DFT results

Mg3PtO2(BO3)2 (C2/m), holes by HSE06 + spin-orbit coupling -> Seebeck coefficient at 900 K and a carrier concentration of 1e+18 cm⁻³ 826 μV K⁻¹, Seebeck coefficient at 900 K and a carrier concentration of 1e+19 cm⁻³ 628 μV K⁻¹, Seebeck coefficient at 900 K and a carrier concentration of 1e+20 cm⁻³ 430 μV K⁻¹, Seebeck coefficient at 900 K and a carrier concentration of 1e+21 cm⁻³ 233 μV K⁻¹
Fe2OsCl8 (P-1, triclinic) by r2SCAN+U+rVV10 -> enthalpy of formation -0.91 eV atom⁻¹
Ag2NiCoF7 (Imma, orthorhombic) by r2SCAN+U -> electron effective mass for density of states calculations 9.3 m0, effective DOS N_c (T = 300 K) 7.1e+20 cm⁻³, energy offset of the next same-spin conduction band 0.00 eV, opposite-spin CB edge relative to the overall CB minimum 1.84 eV, m_h* 5.6 m0, density-of-states mass m_d* for holes 5.3 m0
V5FeRu4 (P4/mmm, tetragonal) by r2SCAN + spin-orbit coupling -> orbital contribution to the Fe magnetic moment with spins oriented along the c axis 0.037 μ_B, orbital moment μ_L of Fe for spins parallel to the a axis 0.038 μ_B
MgMnP4O12 (C2/c, monoclinic), for T = 300 K by r2SCAN+U -> C_v-weighted anharmonic phonon linewidth as % of frequency 2.6
IrPtAl2 (P4/mmm, tetragonal), 193Ir Mössbauer spectrum by r2SCAN -> Ir quadrupole splitting -1.06 mm/s, EFG V_zz (Ir) -6.89 ×10²¹ V/m², (V_xx − V_yy)/V_zz at the Ir site 0.00
YMnInSe3 (P21/m) by r2SCAN + spin-orbit coupling -> μ_orb of Mn (spins ∥ [1 0 −0.14]) 0.020 μ_B, Mn orbital moment for magnetization along the b axis 0.019 μ_B
Co5Rh2 (C2/c, monoclinic) by r2SCAN + spin-orbit coupling -> μ_orb of Rh (spins ∥ [0.45 0 1]) 0.059 μ_B, μ_orb of Rh (spins ∥ [−0.80 0 1]) 0.059 μ_B